Computed values

Al<sub>2</sub>O<sub>3</sub>-on-Al<sub>0.25</sub>Ga<sub>0.75</sub>N heterostructure with (0001) substrate orientation, Ga atom (bonded to 1 O at 1.93 Å and 3 N at 1.94 to 1.95 Å; bonded to the added O; 1.6 Å into the Al0.25Ga0.75N from the interface at the N face (000-1) of Al0.25Ga0.75N) at an N dangling bond (backed by three Ga) with O in place of the N (charge 0; 1.2 Å into the Al0.25Ga0.75N from the interface at the N face (000-1) of Al0.25Ga0.75N) in a stack by r2SCAN ΔSCF on HSE06 geometries (remark: atoms' shifts narrowly missed their lab check; one small model of the interface; the glass has partly ordered) → Ga 2p core-level shift relative to the same atom in the defect-free structure 0.18 eV
a-HfO<sub>2</sub>-coated a-InGaZn<sub>4</sub>O<sub>7</sub>, Ga atom (bonded to 3 O at 1.81 to 2.21 Å and 1 N at 1.83 Å; bonded to the added N; 0.2 Å into the amorphous InGaZn4O7 from the interface) at an O vacancy with 2 N in place of 2 O beside it (charge +6; 1.3 Å into the amorphous InGaZn4O7 from the interface) in a stack by r2SCAN ΔSCF on HSE06 geometries (remark: atoms' shifts narrowly missed their lab check; one small model of the interface; includes a wider rearrangement of the stack; an unsure alignment; atoms move off their sites; the defect has rebonded away from its first site) → Ga 2p binding energy shift relative to the average inside the defect-free amorphous InGaZn<sub>4</sub>O<sub>7</sub> 0.62 eV
amorphous 2:3:1 indium-gallium-zinc oxide, nearest metal to an H on metal at an O vacancy holding one H (charge -1; with two electrons trapped on metals) by LAK ΔSCF on r2SCAN geometries (remark: not checked against measurements; a learned potential made the glass; without the cell's charged background, about 0.2 eV higher per unit of positive charge; most sites may ionize in a larger cell; some sites aren't minima in HSE06; some sites include a lasting rearrangement of the glass; most sites are probably less stable than at charge +1) → Ga 2p core-level shift (CLS) averaged over 21 Ga sites and referenced to the mean Ga binding energy in the defect-free film -0.18 eV, minimum Ga 2p core-level binding-energy shift over 21 Ga sites (relative to the Ga mean in the defect-free film) -0.75 eV, E<sub>b</sub>(Ga 2p, highest of 21 Ga sites) − E<sub>b</sub>(Ga 2p, defect-free film mean) 0.28 eV, Ga 2p core-level shift (CLS) from the mean Ga 2p binding energy of the defect-free film, averaged over the 11 sites with 3 O and 1 H nearest neighbours 0.01 eV, Ga 2p core-level shift (CLS) from the mean Ga 2p binding energy of the defect-free film, averaged over the 10 sites with 4 O and 1 H nearest neighbours -0.39 eV
amorphous 1:2:1 indium-gallium-zinc oxide, Ga atom (with a share of the trapped electrons; neighbours O at 1.91, 1.92 and 1.93 Å; nearest metal Ga at 2.57 Å; 1.44 Å from the defect) at an O vacancy (charge 0; the missing O was bonded to 1 In and 2 Ga; nearest metals Ga at 1.4 Å, Ga at 1.5 Å, In at 3.3 Å, In at 3.4 Å and Ga at 3.5 Å) by r2SCAN ΔSCF (remark: not checked against measurements; a learned potential made the glass; includes a lasting rearrangement of the glass) → Ga 2p core-level binding energy shift relative to the Ga average in the defect-free film -0.20 eV
3C-gallium phosphide, Sn substitutional on P, charge -1, atom: Ga with 3 P at 2.36 Å and 1 Sn at 2.50 Å, 2.5 Å from the defect by r2SCAN ΔSCF (remark: such values missed their lab check, which had only other elements; one k-point can split like atoms by about 0.3 eV) → Ga 2p core-level binding energy shift from the defect-free crystal -0.81 eV, initial-state component of the gallium 2p XPS chemical shift, referenced to the defect-free host -0.70 eV, final-state relaxation contribution to the Ga 2p BE shift from the perfect-lattice value -0.11 eV
amorphous In-Ga-O with In:Ga = 1:2, Ga atom (with a share of the trapped electrons; neighbours O at 1.85, 1.86 and 2.00 Å; nearest metal In at 2.79 Å; 1.47 Å from the defect) at an O vacancy (charge 0; the missing O was bonded to 2 In and 1 Ga; nearest metals Ga at 1.5 Å, In at 1.8 Å, In at 2.3 Å, Ga at 3.4 Å and Ga at 3.4 Å) by LAK ΔSCF on r2SCAN geometries (remark: not checked against measurements; a learned potential made the glass) → Ga 2p core-level binding energy shift relative to the Ga average in the defect-free film -0.47 eV
α-gallium nitride, Pb substitutional on Ga, charge -1, atom: Ga with 4 N at 1.89 to 1.97 Å, 3.3 Å from the defect by r2SCAN ΔSCF (remark: such values missed their lab check, which had only other elements) → Ga 2p core-level binding energy shift from the defect-free crystal -0.50 eV, initial-state component of the gallium 2p XPS chemical shift, referenced to the defect-free host -0.45 eV, final-state relaxation contribution to the Ga 2p BE shift from the perfect-lattice value -0.05 eV
ZB gallium arsenide, complex formed by a N substitutional on As and a S substitutional on As, charge +1, atom: Ga with 1 N at 2.03 Å, 2 As at 2.48 Å and 1 S at 2.62 Å, 2.0 Å from the defect by PBEsol ΔSCF on r2SCAN geometries (remark: such values missed their lab check, which had only other elements; one k-point can split like atoms by about 0.3 eV) → Ga 2p core-level binding energy shift from the defect-free crystal 0.82 eV
amorphous 1:1:4 indium-gallium-zinc oxide, Ga atom (with a share of the trapped electrons; neighbours O at 1.93, 2.01, 2.01 and 2.08 Å; nearest metal Ga at 2.65 Å; 1.6 Å from the defect) at an O vacancy (charge 0; the missing O was bonded to 2 Ga and 2 Zn; nearest metals Ga at 1.5 Å, Ga at 1.6 Å, Zn at 2.5 Å, Zn at 2.8 Å and Zn at 3.3 Å) by LAK ΔSCF on r2SCAN geometries (remark: not checked against measurements; a learned potential made the glass; includes a lasting rearrangement of the glass) → Ga 2p core-level binding energy shift relative to the Ga average in the defect-free film -0.14 eV
amorphous Ga-Zn-O with Ga:Zn = 2:1, Ga atom (neighbours O at 1.89, 1.90, 2.08 and 2.12 Å; H at 1.63 Å; nearest metal Ga at 2.96 Å; 1.63 Å from the defect) at an O vacancy holding one H (charge -1; as H on metal; the missing O was bonded to 2 Ga and 1 Zn; nearest metals Ga at 1.6 Å, Zn at 1.8 Å, Ga at 3.1 Å, Zn at 3.4 Å and Ga at 3.5 Å) by HSE06 ΔSCF on r2SCAN geometries (remark: not checked against measurements; a learned potential made the glass; metals trap two of the electrons; without the cell's charged background, about 0.2 eV higher per unit of positive charge) → Ga 2p core-level binding energy shift relative to the Ga average in the defect-free film 0.21 eV
amorphous In-Ga oxide (In:Ga = 3:1), Ga atom (with a share of the trapped electrons; neighbours O at 1.84, 1.94 and 1.95 Å; nearest metal Ga at 2.56 Å; 1.67 Å from the defect) at an O vacancy (charge 0; the missing O was bonded to 2 In and 2 Ga; nearest metals Ga at 1.5 Å, Ga at 1.7 Å, In at 2.5 Å, In at 2.7 Å and In at 3.6 Å) by LAK ΔSCF on r2SCAN geometries (remark: not checked against measurements; a learned potential made the glass) → Ga 2p core-level binding energy shift relative to the Ga average in the defect-free film -0.52 eV
amorphous Ga-Zn-O with Ga:Zn = 1:2, Ga atom (with a share of the trapped electrons; neighbours O at 1.90, 1.93, 2.16 and 2.19 Å; nearest metal Zn at 2.78 Å; 1.78 Å from the defect) at an O vacancy with one H 2.4 Å away (charge -1; as H on metal; the missing O was bonded to 1 Ga and 3 Zn; the metals nearest to the vacant site are Zn at 1.6 Å, Ga at 1.8 Å, Zn at 2.0 Å, Zn at 2.5 Å and Zn at 3.5 Å) by HSE06 ΔSCF on r2SCAN geometries (remark: not checked against measurements; a learned potential made the glass; metals trap two of the electrons, and in HSE06 such forms are almost never as stable as charge +1; without the cell's charged background, about 0.2 eV higher per unit of positive charge) → Ga 2p core-level binding energy shift relative to the Ga average in the defect-free film -0.24 eV
amorphous In-Ga-O with In:Ga = 1:1, random atom, pristine by HSE06 ΔSCF on r2SCAN geometries (remark: not checked against measurements; a learned potential made the glass) → Ga 2p BE shift vs. the defect-free film's Ga mean (average of 16 sites) -0.04 eV, lowest Ga 2p core-level shift among 16 sites, relative to the mean Ga 2p binding energy of the defect-free film -0.41 eV, Ga 2p BE shift vs. the defect-free film's Ga mean (highest of 16 sites) 0.30 eV, 1σ width of the Ga 2p core-level shift (CLS) distribution for 16 sites 0.22 eV, Ga 2p core-level shift (CLS) averaged over the 9 sites with 4 O as bonded neighbours and referenced to the mean Ga binding energy in the defect-free film 0.05 eV, Ga 2p core-level shift (CLS) averaged over the 6 sites with 5 O as bonded neighbours and referenced to the mean Ga binding energy in the defect-free film -0.14 eV
amorphous 3:2:1 indium-gallium-zinc oxide, Ga atom (neighbours O at 1.82, 1.83, 1.85 and 1.92 Å; nearest metal Ga at 2.84 Å), quenched structure 7, no defects by HSE06 ΔSCF on r2SCAN geometries (remark: not checked against measurements; a learned potential made the glass) → Ga 2p core-level binding energy shift relative to the Ga average in the defect-free film 0.15 eV
pseudomorphic Al<sub>0.25</sub>Ga<sub>0.75</sub>N/GaN(0001), Ga atom (bonded to 3 N at 1.96 to 2.00 Å; 1.9 Å from the defect's centre; 3.5 Å into the Al0.25Ga0.75N from the interface at the N face (000-1) of GaN) at an N vacancy (charge 0; spin moment 1 μB; 4.1 Å into the Al0.25Ga0.75N from the interface at the N face (000-1) of GaN) in a stack by PBEsol ΔSCF on HSE06 geometries (remark: atoms' shifts narrowly missed their lab check; one small model of the interface; the alloy is an ordered stand-in; the mean of any spin-split line; includes this model's interface dipole) → Ga 2p CLS vs. the mean BE in the defect-free GaN interior -0.22 eV
amorphous 1:3:2 indium-gallium-zinc oxide, Ga atom (with a share of the trapped electrons; neighbours O at 1.82, 1.86 and 2.05 Å; nearest metal In at 2.57 Å; 2.34 Å from the defect) at interstitial H (charge -1; as a hydroxyl; nearest metals Ga at 2.3 Å, Zn at 2.4 Å, Zn at 2.7 Å, In at 2.8 Å and Ga at 2.8 Å) by LAK ΔSCF on r2SCAN geometries (remark: not checked against measurements; a learned potential made the glass; metals trap two of the electrons, and in HSE06 such forms are almost never as stable as charge +1; includes a lasting rearrangement of the glass; without the cell's charged background, about 0.2 eV higher per unit of positive charge) → Ga 2p core-level binding energy shift relative to the Ga average in the defect-free film -0.24 eV
a-Al<sub>2</sub>O<sub>3</sub>-coated a-In<sub>3</sub>GaZn<sub>2</sub>O<sub>8</sub>, Ga atom (bonded to 4 O at 1.86 to 1.89 Å; 2.9 Å from the defect's centre; 1.2 Å into the amorphous In3GaZn2O8 from the interface) at an O vacancy (charge +2; 1.1 Å into the amorphous In3GaZn2O8 from the interface) in a stack by r2SCAN ΔSCF on HSE06 geometries (remark: atoms' shifts narrowly missed their lab check; one small model of the interface; includes a wider rearrangement of the stack) → Ga 2p binding energy shift relative to the average inside the defect-free amorphous In<sub>3</sub>GaZn<sub>2</sub>O<sub>8</sub> 0.95 eV
amorphous Ga-Zn-O with Ga:Zn = 5:1, Ga atom (neighbours O at 1.87, 1.89 and 1.94 Å; H at 1.54 Å; nearest metal Ga at 3.04 Å; 1.54 Å from the defect) at an O vacancy with one H 2.0 Å away (charge -1; as H on metal; the missing O was bonded to 3 Ga; the metals nearest to the vacant site are Ga at 1.2 Å, Ga at 1.5 Å, Ga at 2.9 Å, Ga at 3.3 Å and Ga at 3.5 Å) by LAK ΔSCF on r2SCAN geometries (remark: not checked against measurements; a learned potential made the glass; metals trap two of the electrons; includes a lasting rearrangement of the glass; without the cell's charged background, about 0.2 eV higher per unit of positive charge) → Ga 2p core-level binding energy shift relative to the Ga average in the defect-free film -0.07 eV
amorphous In-Ga-Zn oxide (In:Ga:Zn = 1:1:2), random atom, defect-free by HSE06 ΔSCF on r2SCAN geometries (remark: not checked against measurements; a learned potential made the glass) → Ga 2p BE shift vs. the defect-free film's Ga mean (average of 16 sites) -0.03 eV, lowest Ga 2p core-level shift among 16 sites, relative to the mean Ga 2p binding energy of the defect-free film -0.43 eV, Ga 2p BE shift vs. the defect-free film's Ga mean (highest of 16 sites) 0.42 eV, 1σ width of the Ga 2p core-level shift (CLS) distribution for 16 sites 0.23 eV, Ga 2p core-level shift (CLS) averaged over the 11 sites with 4 O as bonded neighbours and referenced to the mean Ga binding energy in the defect-free film -0.07 eV, Ga 2p core-level shift (CLS) averaged over the 5 sites with 5 O as bonded neighbours and referenced to the mean Ga binding energy in the defect-free film 0.04 eV
amorphous Ga-Zn oxide (Ga:Zn = 1:5), Ga atom (neighbours O at 1.83, 1.84, 1.84 and 1.89 Å; nearest metal Zn at 2.92 Å), defect-free, quenched sample 4 by HSE06 ΔSCF on r2SCAN geometries (remark: not checked against measurements; a learned potential made the glass) → Ga 2p core-level binding energy shift relative to the Ga average in the defect-free film -0.02 eV
amorphous Al2O3 on amorphous InGaZnO4, Ga atom (bonded to 1 N at 1.78 Å and 2 O at 1.78 to 1.79 Å; bonded to the added N; 0.8 Å into the amorphous InGaZnO4 from the interface) at an O vacancy with 2 N in place of 2 O beside it (charge 0; 0.6 Å into the amorphous InGaZnO4 from the interface) in a stack by HSE06 ΔSCF (remark: atoms' shifts narrowly missed their lab check; one small model of the interface; includes a wider rearrangement of the stack) → Ga 2p core-level shift relative to the same atom in the defect-free structure 0.92 eV
SiO<sub>2</sub> on polar GaN surfaces, Ga atom (bonded to 2 O at 1.78 to 2.04 Å and 2 N at 1.91 to 1.92 Å; 2.0 Å from the defect's centre; 0.7 Å into the GaN from the interface at the Ga face (0001) of GaN) at an N vacancy (charge 0; spin moment 1 μB; 1.3 Å into the GaN from the interface at the Ga face (0001) of GaN) in a stack by PBEsol ΔSCF on HSE06 geometries (remark: atoms' shifts narrowly missed their lab check; one small model of the interface; the mean of any spin-split line; atoms move off their sites) → Ga 2p core-level shift relative to the same atom in the defect-free structure 0.33 eV
amorphous In-Ga-Zn oxide (In:Ga:Zn = 1:4:1), Ga atom (with a share of the trapped electrons; neighbours O at 1.86, 1.87 and 2.03 Å; nearest metal Ga at 2.60 Å; 2.44 Å from the defect) at interstitial H (charge -1; as a hydroxyl; nearest metals Ga at 2.4 Å, Ga at 2.4 Å, Ga at 2.5 Å, In at 2.6 Å and Ga at 2.8 Å) by LAK ΔSCF on r2SCAN geometries (remark: not checked against measurements; a learned potential made the glass; metals trap two of the electrons, and in HSE06 such forms are almost never as stable as charge +1; includes a lasting rearrangement of the glass; without the cell's charged background, about 0.2 eV higher per unit of positive charge) → Ga 2p core-level binding energy shift relative to the Ga average in the defect-free film -0.51 eV
amorphous InGaZnO<sub>4</sub> generated with a cooling rate of 270 K/ps, metal with a share of the trapped electrons at an O vacancy holding one H (charge -1; with two electrons trapped on metals) by r2SCAN ΔSCF (remark: not checked against measurements; a learned potential made the glass; without the cell's charged background, about 0.2 eV higher per unit of positive charge; most sites may ionize in a larger cell; some sites include a lasting rearrangement of the glass; most sites are probably less stable than at charge +1) → Ga 2p core-level shift (CLS) averaged over 7 Ga sites and referenced to the mean Ga binding energy in the defect-free film -0.74 eV, minimum Ga 2p core-level binding-energy shift over 7 Ga sites (relative to the Ga mean in the defect-free film) -1.40 eV, E<sub>b</sub>(Ga 2p, highest of 7 Ga sites) − E<sub>b</sub>(Ga 2p, defect-free film mean) -0.25 eV